Computed values

- the reaction SiH2Cl2* → SiH2Cl* + Cl* on Si-terminated NiSi2(111) precovered with 1.7 PF3 per nm², 1.15 nm² cell: RPBE//rev-vdW-DF2 (remark: only an estimate, as no saddle converged) ΔΔE_TS (covered − clean, each vs. gas phase) -0.09 eV
- amorphous indium gallium oxide with an atomic In:Ga ratio of 1:2, H atom (neighbours Ga at 1.68 Å (which has 4 O), In at 1.92 Å (5 O); nearest O at 2.38 and 2.49 Å; H at 2.04 Å) at an O vacancy holding two H (charge 0; as two H on metals; the missing O was bonded to 1 In and 2 Ga; nearest metals Ga at 2.0 Å, Ga at 2.2 Å, In at 2.3 Å, Ga at 2.8 Å and Ga at 3.5 Å): HSE06 on r2SCAN geometries (remark: such values missed their lab check, which had only other elements; a learned potential made the glass) ²H quadrupole coupling constant C_Q 0.073 MHz, electric field gradient asymmetry parameter 0.21